Calculated properties

rock-salt MgO with 2 Ge for Mg and 2 Mg vacancies in 16 formula units, lowest arrangement found, stress-free, space group P4mm, pseudocubic axes a ≤ b ≤ c by PBEsol on r2SCAN+rVV10 geometries (remark: this method missed its lab check) => high-frequency dielectric constant along a 3.38, clamped-ion permittivity along the b axis 3.26, clamped-ion dielectric constant in the c direction 3.26
B1 MgO with 1 of its Mg atoms replaced by Ti and 1 Mg site left vacant, in 16 formula units, lowest-energy configuration found, zero stress, space group I4/mmm, pseudocubic axes with a ≤ b ≤ c by PBEsol on r2SCAN+rVV10 geometries (remark: this method missed its lab check) => high-frequency dielectric constant along a 3.45, clamped-ion permittivity along the b axis 3.45, clamped-ion dielectric constant in the c direction 3.41